B3LYP-D4/C-PCM predicts that the intermediate in the aqueous oxidation of the Si-H bond of Si(SiH3)(OH)2-H (a cluster model of silicon) by ClO⁻ (3 further explicit waters, etchant at 1 mol/L, multistep oxidation; at this point: adduct) has a Si–H(leaving group) distance of 1.493 Å.
ωB97X-D3(BJ) gives RuH<sub>2</sub>(O)F<sub>2</sub> + SiH<sub>4</sub> → RuH<sub>3</sub>(O)F + SiH<sub>3</sub>F (gas-phase ligand exchange) a separation between the Si and H atoms of the second reactant's reacting bond of 1.48 Å, a Mayer bond index for the Si-H bond that reacts in the second reactant of 0.96 and a charge on the silicon centre in the second reactant by Hirshfeld partitioning of 0.29 e.